Computed values

compound; case; method; remark; result
Ru(0001) at full monolayer H* coverage on fcc sites; RuO4 adsorbed, 1.01 nm² supercell; r2SCAN+rVV10; "a lower, reacted state exists; includes a rearrangement of the surface"; "shortest distance from the molecule's O to the surface's Ru 2.11 Å; relative lengthening of the molecule's most elongated Ru-O bond upon adsorption 14 %; net QTAIM (Bader) charge of the adsorbed species -1.03 e"
(-111) facet of monoclinic HfO2 bearing 2.3 terminal and 2.3 bridging hydroxyl (OH) groups per square nanometer; "reaction O-H* + MoO2Cl2 → O-MoO2Cl* + HCl at a full inhibitor layer of butanethiol (bound by BuSH + OH* → C4H9S* + H2O; 3.8 per nm²), less one molecule per cell,, 1.31 nm² supercell"; optB88-vdW//r2SCAN+rVV10; "not checked against measurements; from a constrained structure, not a true saddle"; "energy of the transition state with respect to the separated reactants -0.81 eV; energy barrier with respect to the adsorbed state 1.05 eV; inhibitor-induced shift in transition-state energy (inhibited minus uninhibited surface, each at its best site) 0.87 eV"
non-crystalline SiO2 with 4.1 surface OH groups per square nanometer; "reaction Mo(MeCp)(CO)2(NO) → Mo(MeCp)(CO)(NO)* + CO (Mo(MeCp)(CO)2(NO) = dicarbonyl(methylcyclopentadienyl)(nitrosyl)molybdenum) at a full inhibitor layer of (dimethylamino)trimethylsilane (bound by SiMe3(NMe2) + H* → SiC3H9* + C2H7N; 2.8 per nm²), lateral cell area 1.45 nm², under 10 Pa of gas"; transition-state theory on rev-vdW-DF2//r2SCAN+rVV10; "not checked against measurements; one patch of a glass that a learned potential made; the slab has a lower form; with estimated vibrations"; "log10 of the net rate per site in s⁻¹ at 150 °C, ignoring competing reactions -28.2; log10 of the net rate per site in s⁻¹ at 250 °C, ignoring competing reactions -23.2; log10 of the net rate per site in s⁻¹ at 350 °C, ignoring competing reactions -19.8"
bare tungsten(110); "reaction Hf(MeCp)2Me2 → Hf(MeCp)Me2* + MeCp* (Hf(MeCp)2Me2 = dimethylbis(methylcyclopentadienyl)hafnium) at a full inhibitor layer of butanethiol (bound by BuSH → C4H9S* + ½ H2; 6.1 per nm²), 1.48 nm² supercell"; rev-vdW-DF2//r2SCAN+rVV10; "not checked against measurements; a structure isn't fully relaxed; a surface atom is drawn up, over an unknown barrier; its electronic state is in doubt; the inhibitors move aside, over an unknown barrier; the top may be a constrained point on the way into the layer"; energy of the transition state with respect to the separated reactants 9.55 eV
native oxide of Co metal (wurtzite CoO(0001) model, 5.7 bridging OH groups per nm²); "reaction C3H9OSi* + H* → C3H10OSi at a full inhibitor layer of (dimethylamino)trimethylsilane (bound by SiMe3(NMe2) + H* → SiC3H9* + C2H7N; 2.8 per nm²), 1.40 nm² supercell"; transition-state theory on r2SCAN+rVV10; "this method missed its lab check on layers' densities and losses; the saddle may be that of another motion"; "log10 of the net rate per site in s⁻¹ at 150 °C, ignoring competing reactions -11.1; log10 of the net rate per site in s⁻¹ at 250 °C, ignoring competing reactions -5.5; log10 of the net rate per site in s⁻¹ at 350 °C, ignoring competing reactions -1.6; log10 of the net rate per site in s⁻¹ at 450 °C, ignoring competing reactions 1.1"
a-MoO3 with 4.1 OH/nm² (Mo native oxide model); "reaction C2H5O* + H2 → EtOH + H* at a full inhibitor layer of ethanol (bound by EtOH + OH* → C2H5O* + H2O; 3.4 per nm²), 1.46 nm² supercell"; rev-vdW-DF2//r2SCAN+rVV10; "r2SCAN+rVV10 missed its lab check on layers' densities and losses; one patch of a glass that a learned potential made"; "energy barrier with respect to the adsorbed state 1.54 eV; energy of the transition state with respect to the separated reactants 1.42 eV; energy of the adsorbed products relative to the separated reactants 1.40 eV; ΔE_rxn (separated reactants → separated products) 1.66 eV; E_des of the gaseous product 0.26 eV"
Si(100)-(2×1), with one H on each dimer atom, carrying the product of Si-H* + Ru(dmpd)2 → Si-Ru(dmpd)* + Hdmpd (with further changes of bonds); reaction RuH(dmpd)* + H2 → RuH2* + Hdmpd, lateral cell area 1.18 nm², under 10 Pa of gas; transition-state theory on HSE06-D3(BJ)//r2SCAN+rVV10; "not checked against measurements; a higher saddle may lie on the way; other bonds change too; the precursor's own reaction is doubtful"; log10 of the back-reaction rate constant in s⁻¹ at 250 °C 5.3
bare TiN(100); reaction Hf(MeCp)2Me2 → Hf(MeCp)2Me* + Me* (Hf(MeCp)2Me2 = dimethylbis(methylcyclopentadienyl)hafnium), 1.78 nm² cell, gas at 10 Pa; transition-state theory on r2SCAN+rVV10; "this method missed its lab check on sticking probabilities; from a constrained structure, not a true saddle; its electronic state is in doubt; with estimated vibrations"; "lg(A/s⁻¹) for the forward reaction of the adsorbed reactant, T = 250 °C 12.3; log10 of the forward rate constant from the adsorbed state (s⁻¹) at 250 °C 1.6"
bare copper(111); "reaction Ru(EtCp)2 → Ru(EtCp)* + EtCp* (Ru(EtCp)2 = bis(ethylcyclopentadienyl)ruthenium) at a full inhibitor layer of butyltrihydroxysilane (bound by Si(nBu)(OH)3 → SiC4H11O3* + ½ H2; 5.4 per nm²), lateral cell area 1.48 nm², under 10 Pa of gas"; transition-state theory on rev-vdW-DF2//r2SCAN+rVV10; "not checked against measurements; a surface atom is drawn up, over an unknown barrier; from a constrained structure, not a true saddle; the reference layer relaxed to a lower form; with estimated vibrations"; log10 of the forward rate constant from the adsorbed state (s⁻¹) at 250 °C -29.2
Ru(EtCp)(NC4H4)-exposed amorphous TiO2 (4.1 OH·nm⁻²) carrying O-Ru(EtCp)* from reaction with O-H*, with pyrrole released; H2 adsorbed, 1.46 nm² supercell; rev-vdW-DF2//r2SCAN+rVV10; "not checked against measurements; one patch of a glass that a learned potential made"; adsorption energy for molecular (undissociated) adsorption, negative if favorable -0.19 eV
bare Rh(111); "reaction Hf(NMe2)4 → C8H23HfN4* + H* (by C-H scission; Hf(NMe2)4 = tetrakis(dimethylamido)hafnium), 0.99 nm² cell, gas at 10 Pa"; transition-state theory on r2SCAN+rVV10; "this method missed its lab check on sticking probabilities; assumes that the H is carried off; crowded by its periodic images; r2SCAN+rVV10's magnetism here may be an artefact"; "log10 of the net rate per site in s⁻¹ at 150 °C, ignoring competing reactions 4.1; log10 of the net rate per site in s⁻¹ at 250 °C, ignoring competing reactions 4.1; log10 of the net rate per site in s⁻¹ at 350 °C, ignoring competing reactions 4.0; log10 of the net rate per site in s⁻¹ at 450 °C, ignoring competing reactions 4.0"
non-crystalline Al2O3 with 7.2 surface OH groups per square nanometer; "reaction O-H* + ZnEt2 → O-ZnEt* + C2H6 (ZnEt2 = diethylzinc) at a full inhibitor layer of (dimethylamino)trimethylsilane (bound by SiMe3(NMe2) + H* → SiC3H9* + C2H7N; 2.7 per nm²), lateral cell area 1.11 nm², under 10 Pa of gas"; transition-state theory on rev-vdW-DF2//r2SCAN+rVV10; "not checked against measurements; one patch of a glass that a learned potential made; the slab has a lower form; with estimated vibrations"; "Arrhenius activation energy at 250 °C, relative to the adsorbed state 0.67 eV; log10 of the forward rate constant from the adsorbed state (s⁻¹) at 250 °C 5.6; log10 of the back-reaction rate constant in s⁻¹ at 250 °C -1.8; log10 of the reactive uptake coefficient at 250 °C -6.5"
Ru(0001) surface covered by disordered RuO2 with 3.8 OH/nm² (Ru native-oxide model); reaction O-H* + HfCp(OMe)3 → O-Hf(C5H5)(OMe)2* + MeOH (HfCp(OMe)3 = (cyclopentadienyl)trimethoxohafnium), lateral cell area 1.57 nm², under 10 Pa of gas; transition-state theory on r2SCAN+rVV10; "this method missed its lab check on sticking probabilities; a by-product's leaving isn't counted; a structure isn't fully relaxed; assumes that the by-product leaves before the product settles; includes a change of the surface's moments; includes a rearrangement of the surface; no saddle was found; one patch of a glass that a learned potential made; the path is probably at a poor site; with estimated vibrations"; "log10 of the net rate per site in s⁻¹ at 150 °C, ignoring competing reactions -4.6; log10 of the net rate per site in s⁻¹ at 250 °C, ignoring competing reactions -0.4; log10 of the net rate per site in s⁻¹ at 350 °C, ignoring competing reactions 2.3; log10 of the net rate per site in s⁻¹ at 450 °C, ignoring competing reactions 2.9"
Si3N4 (amorphous, 4.3 F and 4.3 NH per nm² of surface); reaction N-H* + Hf(NEtMe)4 → N-Hf(NEtMe)3* + HNEtMe (Hf(NEtMe)4 = tetrakis(ethylmethylamido)hafnium), lateral cell area 1.16 nm², under 10 Pa of gas; transition-state theory on rev-vdW-DF2//r2SCAN+rVV10; "this method missed its lab check on sticking probabilities; crowded by its periodic images; its edge-sharing tetrahedra may be unusually reactive; one patch of a glass that a learned potential made; the slab has a lower form; with estimated vibrations"; "log10 of the net rate per site in s⁻¹ at 150 °C, ignoring competing reactions 1.6; log10 of the net rate per site in s⁻¹ at 250 °C, ignoring competing reactions 0.5; log10 of the net rate per site in s⁻¹ at 350 °C, ignoring competing reactions -0.3; log10 of the net rate per site in s⁻¹ at 450 °C, ignoring competing reactions -0.8"
amorphous InGaZnO4 with 6.9 OH per nm²; tetrakis(ethylmethylamido)hafnium adsorbed, 2.33 nm² cell; rev-vdW-DF2//r2SCAN+rVV10; "not checked against measurements; includes a rearrangement of the surface; one patch of a glass that a learned potential made; the adsorbed molecule has a nearly broken bond; the slab has a lower form"; adsorption energy for molecular (undissociated) adsorption, negative if favorable -2.25 eV